Calculated properties

| Formula | Symmetry | System | Method | Remark | Result | expt. |
|---|---|---|---|---|---|---|
| CrMnP2S6 | C2, no. 5 | - | r²SCAN | - | calculated energy band gap 0.00 eV | - |
| VMn5Co4 | P4/mmm, no. 123 | - | PET-OMat-S (machine-learned potential) | without LO-TO splitting | highest-frequency Γ mode without LO–TO splitting 296 cm-1 | - |
| L12 AuAg3 | Pm-3m | - | GGA-PBEsol | - | crystallographic density Dx 12.97 g cm⁻³; mean nearest-neighbor separation 2.867 angstrom; cell parameter a 4.055 angstrom; average nearest-neighbor distance at the 12-coordinate Au site 2.867 angstrom | - |
| V3Nb3CN5 | Cm | - | PET-OMAD-S (machine-learned potential) | - | volume per atom 9.5 Å³/atom | - |
| Cr2Te3 | P-31c, no. 163 | - | GGA-PBEsol | - | density of states within about 0.4 eV of the Fermi energy 0.415 states/eV per atom; spin polarisation of the electronic states near the Fermi level 54.83 %; maximum local spin moment 3.056 μB | ordered moment = 2.1 μB (for Cr, neutron diffraction) |
| ZnGeCS | Pmm2, no. 25 | - | GGA-PBEsol | without LO-TO splitting | highest-frequency Γ mode without LO–TO splitting 720 cm-1 | - |
| akimotoite (MgSiO3) | - | +3% biaxial strain in the (0001) plane, other dimensions held | GGA-PBEsol | - | softest optical mode frequency at q = 0 (negative if unstable) 257.8 cm-1 | - |
| PdTe2 | P-3m1 | - | GGA-PBE | - | density of states within about 0.2 eV of the Fermi energy 0.478 states/eV per atom | - |
| ordered Mg0.4Zn0.6O | Cm, no. 8 | +1.2% biaxial strain in the (001) plane | GGA-PBEsol | - | CBM effective mass 0.23 m_e | - |
| HfNb4N5 | I4/mmm | +0.75% uniaxial strain along [001] | GGA-PBE | - | average strain perpendicular to the loading direction -0.107 % | - |
| CdSnGe2O7 | C2, no. 5 | -2.4% biaxial strain in the (001) plane, other dimensions held | LDA | - | CBM effective mass 0.26 m_e | - |
| WZ InAs | - | - | PET-MAD-S 1.6 (machine-learned potential) | - | softest optical mode frequency at q = 0 (negative if unstable) 48.78 cm-1 | - |